According to r2SCAN+rVV10 with HSE06 band edges, Mg on Mo's site in 2H-MoS2 (P63/mmc) (remark: such peaks were too low in GaN) has an emission peak if radiative (hole capture at charge -2) of 0.89 eV. At the r2SCAN with HSE06 band edges level, a barium-for-silicon substitution (Ba_Si) in 4H-SiC (at the 2a Wyckoff position with 4 C nearest neighbours, average distance 1.88 Å) (remark: such peaks were too low in GaN) shows an emission peak if radiative (hole capture at charge -1) of 1.39 eV. According to r2SCAN with HSE06 band edges, a lead-for-zirconium substitution (Pb_Zr) in ordered Hf₀.₅Zr₀.₅O₂ (P1̄) (ordered alloy) (remark: such peaks were too low in GaN) has an emission peak if radiative (hole capture at charge -2) of 2.12 eV. At the r2SCAN with HSE06 band edges level, a phosphorus-for-oxygen substitution (P_O) in B-Ta₂O₅ (C2/c) (8f site, 2-fold Ta coordination, ⟨d⟩ = 1.92 Å) (remark: such peaks were too low in GaN; this method missed its lab check on levels) shows an emission peak if radiative (hole capture at charge -1) of 2.47 eV. According to r2SCAN with HSE06 band edges, an arsenic-for-oxygen substitution (As_O) in MgAl₂O₄ spinel (remark: such peaks were too low in GaN; this method missed its lab check on levels) has an emission peak if radiative (hole capture at charge -1) of 3.17 eV. At the r2SCAN with HSE06 band edges level, an indium-for-aluminum substitution (In_Al) in Al₇BN₈ (Cm) (atomically ordered alloy, substitution at the 4b Wyckoff site, 4 neighbouring N atoms, average site–N distance 1.90 Å) (remark: the carriers may be the host's own; a charge may not be stable; such peaks were too low in GaN) shows an emission peak if radiative (hole capture at charge -1) of 3.60 eV. According to r2SCAN with HSE06 band edges, a tungsten-for-yttrium substitution (W_Y) in YAl₃N₄ (Cm) (ordered alloy) (remark: an unsure finite-size correction; such peaks were too low in GaN) has an emission peak if radiative (electron capture at charge +3) of 1.38 eV. According to r2SCAN+rVV10 with HSE06 band edges, P on In's site in In3AlAs4 (P-43m) (an ordered alloy) (remark: such peaks were too low in GaN) has an emission peak if radiative (hole capture at charge +1) of 0.39 eV. At the r2SCAN with HSE06 band edges level, a lead-for-zinc substitution (Pb_Zn) in B4 ZnO (remark: such peaks were too low in GaN) shows an emission peak if radiative (hole capture at charge 0) of 0.86 eV. According to r2SCAN with HSE06 band edges, Pt on Al's site in wurtzite AlN (P63mc) (remark: such peaks were too low in GaN) has an emission peak if radiative (hole capture at charge -1) of 2.35 eV. At the r2SCAN with HSE06 band edges level, an interstitial tungsten atom (Wᵢ) in ordered In₀.₁₂₅Al₀.₈₇₅N (Cm) (ordered alloy) (remark: a lower state may be missing; an unsure finite-size correction; such peaks were too low in GaN) shows an emission peak if radiative (electron capture at charge +3) of 1.85 eV. At the r2SCAN with HSE06 band edges level, a zinc-for-calcium substitution (Zn_Ca) in fluorite CaF₂ (remark: such peaks were too low in GaN) shows an emission peak if radiative (hole capture at charge -2) of 5.73 eV. At the r2SCAN with HSE06 band edges level, an antimony-for-zirconium substitution (Sb_Zr) in tetragonal ZrO₂ (remark: such peaks were too low in GaN; this method missed its lab check on levels) shows an emission peak if radiative (hole capture at charge -1) of 2.07 eV. At the r2SCAN with HSE06 band edges level, a substitutional lanthanum atom (La_C) in cubic diamond (C) (remark: not converged with the cell's size; such peaks were too low in GaN; this method missed its lab check on levels) shows an emission peak if radiative (hole capture at charge -1) of 2.51 eV. At the r2SCAN with HSE06 band edges level, a hydrogen-for-oxygen substitution (H_O) in α-Al₂O₃ (remark: the carriers may be the host's own; a charge may not be stable; such peaks were too low in GaN; this method missed its lab check on levels) shows an emission peak if radiative (hole capture at charge 0) of 5.10 eV. According to r2SCAN with HSE06 band edges, a ruthenium-for-germanium substitution (Ru_Ge) in quartz-type GeO₂ (remark: such peaks were too low in GaN) has an emission peak if radiative (hole capture at charge 0) of 2.06 eV. At the r2SCAN with HSE06 band edges + a polaron self-interaction correction level, a strontium-for-hafnium substitution (Sr_Hf) in HfO₂ (Pca2₁) (remark: such peaks were too low in GaN) shows an emission peak if radiative (electron capture at charge -1) of 3.39 eV. According to r2SCAN with HSE06 band edges, a ruthenium-for-hafnium substitution (Ru_Hf) in HfSiO₄ (I4₁/amd) (remark: such peaks were too low in GaN) has an emission peak if radiative (electron capture at charge 0) of 3.16 eV. At the r2SCAN with HSE06 band edges + a polaron self-interaction correction level, an interstitial fluorine atom (Fᵢ) in ZnInGaO₄ (R3m) (remark: a lower state may be missing; such peaks were too low in GaN) shows an emission peak if radiative (electron capture at charge 0) of 1.01 eV. At the r2SCAN with HSE06 band edges level, a carbon-for-silicon substitution (C_Si) in β-Si₃N₄ (P6₃/m) (remark: a charge may not be stable; such peaks were too low in GaN) shows an emission peak if radiative (hole capture at charge -1) of 2.80 eV. According to r2SCAN with HSE06 band edges, a tantalum-for-gallium substitution (Ta_Ga) in zinc-blende GaP (F4̄3m) (remark: such peaks were too low in GaN) has an emission peak if radiative (electron capture at charge +1) of 1.32 eV. At the r2SCAN+rVV10 with HSE06 band edges level, an interstitial chromium atom (Crᵢ) in As₂Se₃ (C2/m) (remark: a lower state may be missing; such peaks were too low in GaN; this method missed its lab check on levels) shows an emission peak if radiative (electron capture at charge +3) of 0.56 eV. At the r2SCAN with HSE06 band edges level, a titanium-for-lanthanum substitution (Ti_La) in hexagonal La₂O₃ (remark: such peaks were too low in GaN; this method missed its lab check on levels) shows an emission peak if radiative (hole capture at charge 0) of 2.99 eV. At the r2SCAN+rVV10 with HSE06 band edges level, an interstitial ruthenium atom (Ruᵢ) in B3 AlSb (remark: a lower state may be missing; such peaks were too low in GaN) shows an emission peak if radiative (electron capture at charge +1) of 1.18 eV. According to r2SCAN with HSE06 band edges, a gold-for-yttrium substitution (Au_Y) in cubic Y₂O₃ (at the 24d position, 6 × O at ⟨d⟩ = 2.28 Å) (remark: may be too deep; such peaks were too low in GaN) has an emission peak if radiative (hole capture at charge -1) of 1.32 eV. At the r2SCAN with HSE06 band edges + a polaron self-interaction correction level, a molybdenum-for-titanium substitution (Mo_Ti) in tetragonal perovskite BaTiO₃ (remark: the perfect host is probably unstable at 0 K; such peaks were too low in GaN) shows an emission peak if radiative (hole capture at charge +1) of 1.59 eV. At the r2SCAN with HSE06 band edges level, an interstitial ruthenium atom (Ruᵢ) in rutile TiO₂ (P4₂/mnm) (remark: a lower state may be missing; a charge may not be stable; such peaks were too low in GaN) shows an emission peak if radiative (electron capture at charge +4) of 1.11 eV. At the r2SCAN with HSE06 band edges level, B on P's site in zinc-blende AlP (F-43m) (remark: such peaks were too low in GaN) shows an emission peak if radiative (hole capture at charge -2) of 1.12 eV. At the r2SCAN with HSE06 band edges level, Sb on Pb's site in tetragonal PbTiO3 (P4mm) (remark: a charge may not be stable; such peaks were too low in GaN; this method missed its lab check on levels) shows an emission peak if radiative (hole capture at charge 0) of 2.20 eV. According to r2SCAN+rVV10 with HSE06 band edges, an indium-for-molybdenum substitution (In_Mo) in 2H-MoSe₂ (remark: such peaks were too low in GaN; this method missed its lab check on levels) has an emission peak if radiative (electron capture at charge 0) of 0.82 eV. According to r2SCAN+rVV10 with HSE06 band edges, interstitial H in GeAsSe (Pnna) (remark: a lower state may be missing; such peaks were too low in GaN) has an emission peak if radiative (hole capture at charge -1) of 0.97 eV. According to r2SCAN with HSE06 band edges, an interstitial cobalt atom (Coᵢ) in monoclinic Ga₂O₃ (remark: a lower state may be missing; an unsure finite-size correction; such peaks were too low in GaN) has an emission peak if radiative (electron capture at charge +3) of 1.78 eV.